crystal & case & theory & remark & C_Q (e²qQ/h) of ¹⁷O [MHz] \\
\hline
InGaZnO4 in the amorphous phase & O atom (bonded to 1 In, 1 Ga and 1 Zn; 3.70 Å from the defect) at an O vacancy holding one H (charge +1; as H on metal; the missing O was bonded to 2 In and 1 Zn; nearest metals In at 2.1 Å, In at 2.1 Å, Zn at 2.3 Å, Ga at 2.9 Å and Zn at 3.1 Å) & HSE06 on r2SCAN geometries & such values missed their lab check; a learned potential made the glass; the structure isn't a minimum in HSE06 & 4.44 \\